With r2SCAN+rVV10, we obtain for BuSH adsorbed on bare cubic TaN(100), distorted (coverage 0.65 per nm², intact) (remark: the thin slab distorts; the surface is metastable, as it has a lower form) a net Bader charge on the adsorbate of -0.03 e and a work function change on adsorption of -0.57 eV.
With rev-vdW-DF2, we obtain for the reaction 4/3 RuAl(s) + Al(CH3)2Cl(g) → 2/3 Ru2Al3(s) + 1/3 AlCl3(s) + 1/2 C(s) + 3/2 CH4(g) (remark: this method missed its lab check, putting depositions too far uphill) an electronic reaction energy of -1.63 eV, a reaction free energy with each gas at 1 bar (200 °C) of -1.45 eV, a reaction free energy with each gas at 1 bar (300 °C) of -1.41 eV and a reaction free energy with each gas at 1 bar (400 °C) of -1.38 eV.
Calculations on butanal adsorbed on clean (100)-oriented TiN surface (surface cell area 1.16 nm²) with transition-state theory on r2SCAN+rVV10 (remark: not checked against measurements) yield a Arrhenius activation energy of molecular desorption (250 °C) of 1.53 eV, a log10 of the prefactor of molecular desorption in s⁻¹ (250 °C) of 18.6, a log10 of the rate constant of molecular desorption in s⁻¹ (150 °C) of 0.4, a log10 of the rate constant of molecular desorption in s⁻¹ (250 °C) of 3.9, a log10 of the rate constant of molecular desorption in s⁻¹ (350 °C) of 6.2 and a log10 of the rate constant of molecular desorption in s⁻¹ (450 °C) of 7.9.
With G₀W₀@r2SCAN + r2SCAN relaxation energies, we obtain for interstitial W in InAl7N8 in Cm (atomically ordered alloy) (remark: a lower state may be missing; spin-orbit coupling matters here, and is left out; less sure for a partly filled d or f shell; a charge may not be stable; an unsure finite-size correction; the host's gap may be too narrow; not converged with the cell's size; not checked against measurements) a transition level above valence band (+6/+5) of 0.16 eV and a transition level above valence band (+5/+4) of 0.28 eV.